compound & case & method & remark & classical capture barrier from the configuration-coordinate curves (hole capture at charge +2) [eV] \\
\hline
hexagonal La₂O₃ & substitutional C impurity at the O site, M_tot = 1 μ_B at q = +3, M_tot = 2 μ_B at q = +2, metastable state at q = +3 & DD-r2SCAN & one charge is never the lowest (negative U); the host also self-traps holes; from an extrapolated curve; such barriers missed their lab check, and real ones can be far lower & 0.25 \\